## α-cristobalite SiO$_2$(101) surface with 4.9 single silanol groups per nm², band of the C-C stretch of CH bonded to two C and Ru (the lower in wavenumber of 2 such; one mode per cell) at the reacting site before the step O-Ru(C5H5)(CO)2* + H2O → O-Ru(OH)(CO)2* + CpH (earlier: RuCpEt(CO)2 binds at O-H and loses Et as C2H6), 1.6 nm² cell
PBEsol results
mean bond length ⟨r⟩ of the stretching bonds: 1.430 angstrom